The etch step (*Ge)GeF3 → *GeF + GeF2(g) (GeF2 leaving; once the site has reacted with 2 HF) on Ge(110), with one H on each top Ge atom (1.36 nm² cell) was studied in r²SCAN+rVV10 (remark: so low a frequency is only rough), where its lower limit of the transition-state imaginary vibrational frequency equals 145 1/cm.
The reaction O-H* + Ga(NMe2)3 → O-Ga(NMe2)2* + HNMe2 (first ligand exchange) on hydroxylated α-Al2O3(0001) slab carrying 15.3 bridging OH groups per square nanometre (1.37 nm² surface cell) was studied in r²SCAN+rVV10 (remark: so low a frequency is only rough), where its lower limit of the transition-state imaginary vibrational frequency equals 70 1/cm.
The reaction N-H* + SiH2(NEt2)2 → N-SiH2(NEt2)* + HNEt2 (first ligand exchange) on NH2/H-terminated Si(100)-(2×1) (one of each per dimer, all NH2 on the same side of the dimer row) (1.18 nm² surface cell) was studied in r²SCAN+rVV10 (remark: crowded by its periodic images; so low a frequency is only rough), where its lower limit of the transition-state imaginary vibrational frequency equals 83 1/cm.